Relaxed structures from a DFT study of interstitial N at the perfect basal screw dislocation in GaN (P63mc)

They can include metastable forms and reference structures, such as a clean host or a free molecule. Learned potentials proposed many of the starting structures, and made any amorphous part.

The defect in the dipole's cell (Ga288N289, net moment 1 μB), relaxed in r2SCAN:
577
Lattice="16.6421 -15.5336 1.5917 16.5744 15.5336 -1.592 0 0 12.7345" pbc="T T T"
N 23.263 7.47 -0.65
Ga 10.365 8.08 -0.643
Ga 23.257 5.528 -0.529
N 12.205 7.447 -0.484
Ga 21.423 8.103 -0.495
N 21.431 10.053 -0.485
Ga 12.203 10.678 -0.514
N 21.421 4.883 -0.37
Ga 12.221 5.498 -0.42
N 17.738 7.459 -0.399
Ga 15.897 8.092 -0.401
N 15.899 10.042 -0.413
Ga 17.736 10.682 -0.399
N 15.906 4.865 -0.308
Ga 17.741 5.509 -0.31
N 17.732 12.632 -0.33
Ga 15.892 13.267 -0.318
N 12.205 2.262 -0.18
Ga 21.359 2.933 -0.17
N 17.726 2.276 -0.117
Ga 15.893 2.915 -0.136
N 15.928 -0.315 0.143
Ga 17.759 0.328 0.121
N 21.437 -0.32 0.216
Ga 12.24 0.318 0.186
N 3.86 2.273 0.201
Ga 29.757 2.921 0.204
N 17.768 -2.902 0.323
Ga 15.93 -2.264 0.303
Ga 23.253 0.339 0.305
N 12.245 -2.915 0.397
Ga 21.457 -2.27 0.411
N 10.429 -0.322 0.383
Ga 12.243 -4.861 0.499
Ga 10.412 -2.265 0.541
Ga 23.306 -4.851 0.635
N 23.293 -2.897 0.603
N 25.977 2.333 0.592
Ga 7.611 2.9 0.555
N 7.614 4.848 0.601
N 10.403 -5.495 0.67
Ga 26.032 5.544 0.722
N 27.011 -5.504 0.906
N 9.43 7.437 0.933
Ga 24.193 8.111 0.923
Ga 6.698 -4.842 0.953
N 6.689 -2.889 0.972
Ga 27.002 -2.228 0.973
N 27.001 -0.276 1.038
N 24.204 4.898 1.049
Ga 9.444 5.486 0.955
N 20.498 7.469 1.114
Ga 13.134 8.089 1.112
N 13.135 10.038 1.083
Ga 20.501 10.685 1.122
N 28.836 -2.906 1.163
Ga 4.851 -2.268 1.176
N 9.393 2.247 1.243
Ga 24.208 2.938 1.178
N 13.149 4.858 1.196
Ga 20.495 5.522 1.222
N 14.974 7.454 1.191
Ga 18.657 8.099 1.187
N 18.662 10.048 1.186
Ga 14.972 10.677 1.177
Ga 6.644 0.349 1.317
N 18.661 4.874 1.292
Ga 14.982 5.504 1.269
N 14.969 12.627 1.257
Ga 18.656 13.269 1.27
N 4.836 -0.318 1.386
N 32.532 -0.316 1.427
Ga 28.815 0.335 1.351
N 20.449 2.276 1.445
Ga 13.136 2.912 1.402
Ga 1.145 0.328 1.467
N 14.969 2.272 1.471
Ga 18.632 2.924 1.464
N 15.003 -13.263 1.718
Ga 18.68 -12.613 1.744
N 18.679 -0.317 1.74
Ga 15 0.323 1.718
N 13.175 -0.321 1.793
Ga 20.504 0.335 1.762
N 28.814 2.283 1.785
Ga 4.795 2.923 1.832
N 18.699 -10.662 1.908
Ga 15.024 -10.024 1.928
N 15.009 -2.904 1.91
Ga 18.689 -2.266 1.908
N 13.189 -10.662 2.007
Ga 20.536 -10.023 1.992
N 15.012 -8.074 1.999
Ga 18.696 -7.439 2.005
N 18.697 -5.489 1.997
Ga 15.012 -4.851 1.998
N 20.526 -2.904 2.002
Ga 13.17 -2.269 1.961
N 24.266 -0.301 2.002
Ga 9.444 0.32 1.965
N 6.59 2.241 2.019
N 20.534 -8.075 2.086
Ga 13.176 -7.428 2.077
N 13.174 -5.484 2.088
Ga 20.537 -4.856 2.063
Ga 26.999 2.965 2.077
N 24.243 -5.497 2.246
N 9.462 -2.901 2.175
Ga 24.242 -2.252 2.199
Ga 6.664 5.484 2.181
N 9.456 -8.049 2.276
Ga 24.236 -7.452 2.286
Ga 9.471 -4.85 2.275
N 27.006 4.907 2.256
N 7.629 -5.473 2.529
Ga 26.08 -4.847 2.476
N 26.07 -2.892 2.535
N 23.262 7.466 2.538
Ga 10.365 8.079 2.535
Ga 7.638 -2.253 2.554
N 10.39 4.848 2.589
Ga 23.261 5.514 2.647
Ga 26.046 0.357 2.661
N 12.206 7.448 2.696
Ga 21.425 8.104 2.693
N 21.431 10.055 2.7
Ga 12.208 10.669 2.669
N 3.92 -2.897 2.768
Ga 29.771 -2.266 2.779
N 7.685 -0.309 2.761
N 23.194 2.258 2.846
Ga 10.379 2.906 2.832
N 21.425 4.882 2.812
Ga 12.22 5.498 2.762
N 17.737 7.46 2.787
Ga 15.897 8.092 2.783
N 15.899 10.042 2.768
Ga 17.737 10.681 2.785
N 29.775 -0.316 2.925
N 15.905 4.865 2.876
Ga 17.739 5.511 2.877
N 17.734 12.631 2.853
Ga 15.895 13.265 2.864
N 2.076 -0.315 3.033
Ga 3.901 0.339 3.025
Ga 31.603 0.322 3.035
N 12.205 2.263 3.004
Ga 21.397 2.93 2.99
N 17.718 2.275 3.075
Ga 15.889 2.916 3.051
N 17.761 -13.26 3.313
Ga 15.934 -12.616 3.323
N 15.924 -0.316 3.328
Ga 17.753 0.328 3.307
N 21.443 -0.32 3.395
Ga 12.24 0.318 3.37
N 3.864 2.273 3.384
Ga 29.768 2.92 3.371
N 15.945 -10.667 3.502
Ga 17.779 -10.024 3.507
N 17.766 -2.903 3.507
Ga 15.928 -2.265 3.487
Ga 23.256 0.349 3.473
N 21.464 -10.661 3.584
Ga 12.264 -10.009 3.628
N 17.774 -8.075 3.591
Ga 15.936 -7.437 3.589
N 15.934 -5.488 3.592
Ga 17.773 -4.853 3.581
N 12.245 -2.91 3.581
Ga 21.459 -2.272 3.591
N 10.428 -0.321 3.567
N 25.987 2.258 3.595
N 12.244 -8.062 3.675
Ga 21.465 -7.447 3.691
N 21.468 -5.495 3.669
Ga 12.246 -4.854 3.686
Ga 10.412 -2.264 3.726
Ga 7.609 2.9 3.739
Ga 10.402 -7.428 3.847
Ga 23.307 -4.855 3.814
N 23.295 -2.901 3.778
N 7.613 4.849 3.785
N 23.301 -8.098 3.854
N 10.406 -5.481 3.858
Ga 26.048 5.521 3.875
N 27.012 -5.504 4.081
Ga 6.696 -4.836 4.142
Ga 9.444 5.485 4.139
N 9.431 7.437 4.115
Ga 24.197 8.102 4.105
N 6.688 -2.884 4.158
Ga 27.015 -2.264 4.164
N 24.222 4.866 4.222
N 28.85 -2.917 4.347
N 27.033 -0.319 4.259
Ga 24.225 2.909 4.306
N 20.499 7.464 4.299
Ga 13.135 8.082 4.295
N 13.14 10.029 4.265
Ga 20.501 10.684 4.308
Ga 4.85 -2.267 4.362
N 9.391 2.248 4.427
N 13.148 4.858 4.38
Ga 20.501 5.515 4.405
N 14.976 7.452 4.375
Ga 18.659 8.097 4.372
N 18.662 10.047 4.371
Ga 14.976 10.673 4.361
N 14.979 12.621 4.44
Ga 6.643 0.35 4.502
Ga 28.844 0.317 4.535
N 18.665 4.872 4.475
Ga 14.983 5.502 4.454
Ga 18.655 13.268 4.456
N 4.834 -0.317 4.572
N 32.538 -0.319 4.608
Ga 1.149 0.327 4.65
N 20.47 2.274 4.615
Ga 13.135 2.912 4.587
Ga 18.647 2.921 4.642
N 14.968 2.271 4.657
N 15.017 -13.263 4.898
Ga 18.686 -12.613 4.926
N 18.682 -0.318 4.921
Ga 14.999 0.323 4.903
Ga 20.507 0.333 4.94
N 28.83 2.264 4.942
N 13.174 -0.32 4.979
Ga 4.793 2.922 5.018
N 18.701 -10.663 5.092
Ga 15.026 -10.024 5.11
N 15.008 -2.906 5.095
Ga 13.17 -2.268 5.147
Ga 18.69 -2.268 5.09
Ga 9.444 0.321 5.15
Ga 27.009 2.927 5.119
N 13.193 -10.665 5.186
Ga 20.537 -10.025 5.175
N 15.013 -8.074 5.182
Ga 18.696 -7.44 5.189
N 18.696 -5.491 5.18
Ga 15.012 -4.854 5.183
Ga 20.536 -4.861 5.244
N 20.525 -2.909 5.181
N 24.279 -0.321 5.173
N 6.589 2.242 5.204
N 20.534 -8.078 5.269
Ga 13.175 -7.436 5.259
N 13.174 -5.489 5.272
N 24.238 -5.513 5.424
N 9.461 -2.899 5.361
Ga 24.242 -2.272 5.376
N 27.01 4.867 5.409
Ga 6.663 5.482 5.367
N 9.46 -8.066 5.454
Ga 24.234 -7.463 5.466
Ga 9.47 -4.847 5.463
N 7.631 -5.479 5.713
Ga 26.075 -4.876 5.655
N 26.064 -2.93 5.708
Ga 7.638 -2.251 5.74
N 23.268 7.447 5.717
Ga 10.365 8.074 5.72
Ga 26.057 0.322 5.848
N 10.389 4.848 5.773
Ga 23.275 5.491 5.821
N 7.684 -0.308 5.946
Ga 12.22 5.497 5.947
N 12.207 7.446 5.881
Ga 21.431 8.095 5.875
N 21.434 10.048 5.884
Ga 12.217 10.65 5.854
N 3.919 -2.898 5.954
Ga 29.783 -2.279 5.963
N 23.209 2.234 6.021
Ga 10.377 2.906 6.016
N 21.435 4.873 5.994
N 17.738 7.457 5.97
Ga 15.898 8.09 5.968
N 15.899 10.039 5.955
Ga 17.737 10.68 5.97
N 17.732 12.631 6.039
N 29.796 -0.33 6.109
N 15.907 4.863 6.06
Ga 17.743 5.507 6.06
Ga 15.892 13.264 6.052
N 2.073 -0.315 6.221
Ga 3.898 0.338 6.212
Ga 31.616 0.318 6.218
N 12.203 2.263 6.188
Ga 15.895 2.914 6.234
Ga 21.412 2.919 6.166
N 17.728 2.274 6.255
N 17.77 -13.261 6.496
Ga 15.946 -12.616 6.501
N 15.928 -0.317 6.512
Ga 17.757 0.326 6.49
Ga 29.79 2.913 6.528
N 21.441 -0.332 6.571
Ga 12.239 0.319 6.555
Ga 23.255 0.32 6.64
N 26.014 2.238 6.648
N 3.86 2.273 6.572
N 15.946 -10.667 6.685
Ga 17.78 -10.025 6.691
N 17.768 -2.904 6.691
Ga 15.93 -2.266 6.671
N 21.462 -10.661 6.769
Ga 12.264 -10.022 6.803
N 17.774 -8.076 6.775
Ga 15.935 -7.439 6.773
N 15.935 -5.49 6.776
Ga 17.774 -4.854 6.765
N 12.245 -2.914 6.765
Ga 21.455 -2.283 6.771
N 10.428 -0.322 6.752
N 12.244 -8.074 6.857
Ga 21.462 -7.453 6.876
N 21.461 -5.503 6.852
Ga 12.245 -4.86 6.869
N 23.285 -2.93 6.945
Ga 10.412 -2.265 6.911
Ga 7.609 2.9 6.923
N 23.301 -8.099 7.04
Ga 10.402 -7.441 7.027
N 10.405 -5.491 7.041
Ga 23.302 -4.877 6.991
N 7.613 4.848 6.97
Ga 26.053 5.494 7.043
N 27.012 -5.508 7.268
Ga 6.698 -4.842 7.325
N 6.688 -2.888 7.343
Ga 27.03 -2.338 7.322
Ga 9.443 5.485 7.324
N 9.43 7.437 7.301
Ga 24.202 8.089 7.284
N 27.071 -0.405 7.379
N 24.232 4.843 7.403
N 28.867 -2.94 7.53
Ga 4.851 -2.269 7.546
Ga 24.253 2.885 7.475
N 20.501 7.459 7.48
Ga 13.136 8.078 7.482
N 13.14 10.023 7.456
Ga 14.974 10.672 7.547
Ga 20.503 10.681 7.49
N 9.391 2.248 7.611
N 13.149 4.858 7.564
Ga 14.984 5.5 7.637
Ga 20.506 5.509 7.584
N 14.977 7.449 7.559
Ga 18.662 8.094 7.555
N 18.663 10.045 7.554
N 14.971 12.622 7.627
Ga 18.655 13.267 7.64
Ga 6.643 0.349 7.686
Ga 28.859 0.292 7.712
N 18.669 4.868 7.658
N 4.835 -0.318 7.756
N 32.53 -0.319 7.803
Ga 1.143 0.327 7.839
N 14.97 2.271 7.839
N 20.482 2.267 7.793
Ga 13.137 2.912 7.77
Ga 18.655 2.917 7.824
N 15.032 -13.268 8.073
Ga 18.679 -12.615 8.116
N 18.686 -0.318 8.105
Ga 15.001 0.322 8.086
Ga 20.516 0.326 8.123
N 28.883 2.239 8.096
Ga 27.1 2.911 8.138
N 13.176 -0.321 8.162
Ga 4.793 2.922 8.203
N 18.698 -10.665 8.278
Ga 15.023 -10.028 8.293
N 15.008 -2.907 8.279
Ga 13.17 -2.269 8.33
Ga 18.692 -2.269 8.274
N 24.233 -0.391 8.335
Ga 9.443 0.321 8.333
N 13.19 -10.674 8.367
Ga 20.535 -10.027 8.361
N 15.012 -8.078 8.365
Ga 13.172 -7.443 8.442
Ga 18.696 -7.44 8.374
N 18.696 -5.491 8.365
Ga 15.011 -4.856 8.367
Ga 20.538 -4.861 8.431
N 20.529 -2.909 8.369
N 6.589 2.241 8.388
N 20.533 -8.079 8.455
N 13.173 -5.496 8.455
N 9.461 -2.904 8.544
N 9.466 -8.09 8.633
N 24.236 -5.508 8.613
Ga 9.471 -4.853 8.645
Ga 24.212 -2.325 8.552
N 27.003 4.816 8.59
Ga 6.663 5.483 8.552
Ga 24.233 -7.461 8.653
Ga 26.076 -4.877 8.847
N 7.634 -5.49 8.894
N 26.065 -2.924 8.897
Ga 7.638 -2.254 8.923
Ga 26.059 0.049 8.93
N 23.269 7.442 8.895
Ga 10.364 8.076 8.907
N 10.389 4.848 8.957
Ga 23.275 5.486 9.001
Ga 12.212 10.653 9.04
N 3.919 -2.901 9.137
N 7.685 -0.31 9.129
Ga 12.22 5.497 9.131
N 12.206 7.447 9.067
Ga 21.432 8.092 9.056
N 15.898 10.04 9.139
N 21.435 10.045 9.066
Ga 29.773 -2.281 9.157
N 23.249 2.246 9.233
Ga 10.378 2.906 9.2
N 15.908 4.863 9.243
N 21.435 4.867 9.175
Ga 17.743 5.506 9.241
N 17.738 7.456 9.153
Ga 15.898 8.09 9.151
Ga 17.736 10.68 9.153
N 17.731 12.631 9.222
Ga 15.891 13.266 9.235
N 29.77 -0.327 9.312
Ga 21.421 2.912 9.341
N 2.074 -0.316 9.405
Ga 3.898 0.338 9.395
Ga 31.594 0.321 9.412
N 26.117 1.901 9.418
N 12.204 2.262 9.371
N 17.729 2.273 9.434
Ga 15.896 2.914 9.416
N 17.755 -13.261 9.686
Ga 15.923 -12.621 9.698
N 15.929 -0.317 9.695
Ga 12.24 0.318 9.738
Ga 17.76 0.326 9.673
N 21.452 -0.321 9.757
Ga 23.282 0.325 9.828
N 3.859 2.273 9.755
Ga 29.721 2.913 9.759
N 15.939 -10.671 9.872
Ga 17.775 -10.027 9.876
Ga 17.774 -4.853 9.949
N 12.244 -2.915 9.948
N 17.769 -2.903 9.875
Ga 15.93 -2.266 9.854
N 10.429 -0.323 9.934
N 21.463 -10.661 9.954
Ga 12.26 -10.032 9.99
N 12.24 -8.084 10.042
N 17.772 -8.077 9.959
Ga 15.934 -7.44 9.957
N 15.935 -5.491 9.96
N 21.464 -5.5 10.038
Ga 21.459 -2.273 9.96
Ga 21.463 -7.45 10.061
Ga 12.243 -4.861 10.05
Ga 10.412 -2.266 10.093
Ga 7.609 2.9 10.107
N 23.301 -8.098 10.226
Ga 10.398 -7.451 10.21
N 10.404 -5.499 10.223
Ga 23.303 -4.869 10.189
N 23.29 -2.919 10.154
N 7.613 4.849 10.154
Ga 26.045 5.465 10.238
N 27.009 -5.506 10.458
Ga 6.699 -4.846 10.506
N 6.689 -2.892 10.525
Ga 9.444 5.486 10.508
N 9.43 7.438 10.487
Ga 24.202 8.087 10.464
Ga 27.02 -2.319 10.551
N 27.022 -0.4 10.613
N 24.2 4.865 10.605
N 13.136 10.031 10.643
N 28.857 -2.939 10.72
Ga 4.852 -2.27 10.728
N 25.806 2.145 10.696
N 13.149 4.858 10.748
N 14.975 7.452 10.743
N 20.501 7.46 10.662
Ga 13.134 8.084 10.667
Ga 18.66 8.095 10.737
N 18.662 10.046 10.737
Ga 14.972 10.676 10.731
Ga 20.502 10.683 10.671
N 9.392 2.247 10.794
Ga 24.029 2.938 10.844
N 18.666 4.87 10.841
Ga 14.983 5.502 10.82
Ga 20.502 5.51 10.765
N 14.968 12.626 10.81
Ga 18.655 13.269 10.822
N 4.836 -0.319 10.938
Ga 6.643 0.349 10.868
Ga 28.798 0.314 10.912
N 32.53 -0.318 10.983
Ga 1.142 0.327 11.02
N 14.97 2.271 11.021
N 20.48 2.276 10.978
Ga 13.137 2.912 10.953
Ga 18.651 2.919 11.004
N 14.985 -13.263 11.275
Ga 18.679 -12.614 11.298
N 13.176 -0.322 11.344
N 18.689 -0.315 11.288
Ga 15.001 0.322 11.268
Ga 20.52 0.334 11.306
N 28.759 2.282 11.347
Ga 4.794 2.924 11.385
N 18.698 -10.664 11.461
Ga 15.017 -10.03 11.477
Ga 20.535 -10.025 11.544
N 15.01 -8.079 11.548
N 18.697 -5.49 11.549
Ga 15.011 -4.854 11.549
N 15.009 -2.906 11.462
Ga 13.17 -2.27 11.512
Ga 18.693 -2.265 11.458
N 24.23 -0.323 11.544
Ga 9.444 0.32 11.516
N 13.178 -10.671 11.561
N 20.533 -8.077 11.639
Ga 13.173 -7.435 11.621
Ga 18.696 -7.439 11.557
N 13.173 -5.49 11.635
Ga 20.538 -4.857 11.614
N 20.529 -2.904 11.553
N 6.59 2.241 11.57
N 9.462 -2.904 11.726
Ga 6.663 5.485 11.735
N 9.463 -8.105 11.813
Ga 24.234 -7.458 11.839
N 24.236 -5.506 11.801
Ga 9.471 -4.853 11.826
Ga 24.236 -2.264 11.751
Ga 27.017 3.061 11.838
N 27.009 4.964 11.831
Ga 26.073 -4.868 12.038
N 7.634 -5.491 12.076
N 26.055 -2.922 12.101
Ga 7.639 -2.254 12.105
Ga 25.994 0.431 12.105
N 10.39 4.848 12.14
N 3.919 -2.899 12.319
Ga 29.771 -2.267 12.337
N 7.685 -0.31 12.311
Ga 10.379 2.906 12.383
N 29.768 -0.313 12.482
N 23.15 2.261 12.471
N 2.075 -0.315 12.586
Ga 3.899 0.338 12.577
Ga 31.595 0.321 12.589
N 17.754 -13.26 12.866
Ga 15.924 -12.617 12.875
N 15.939 -10.667 13.054
N 21.464 -10.66 13.136
Ga 17.775 -10.025 13.058
N 17.772 -8.075 13.142
Ga 15.933 -7.439 13.139
N 15.934 -5.489 13.142
Ga 17.773 -4.852 13.132
Ga 12.276 -9.992 13.181
N 12.249 -8.053 13.225
Ga 21.465 -7.445 13.244
N 21.467 -5.493 13.222
N 23.301 -8.096 13.411
Ga 10.396 -7.448 13.39
